First-principles data

With GGA-PBE, we obtain for trigonal PbTi2CN2 in P3m1, #156 (in the Ti2NiCN2 lattice) a computed energy band gap of 0.00 eV.
With optB88-vdW, we obtain for monoclinic In3PAsSb in Cm, #8 (+1.5% (001) biaxial strain) an E(ε) − E(0) of 3.274 meV per atom and a half-trace of the in-plane stress tensor (compression negative) of 1.100 GPa.